First-principles data

According to r2SCAN, MgMoRu2 in Fm-3m has an unscreened free-electron (Drude) plasma energy of 2.77 eV, a lowest plasmon energy of 17.01 eV, an α_s (opaque sample) of 38 %, a fraction of daylight transmitted by a 10-nm-thick film of 7 % and an average interband dielectric loss factor ε″ over the 800–2500 nm band of 31.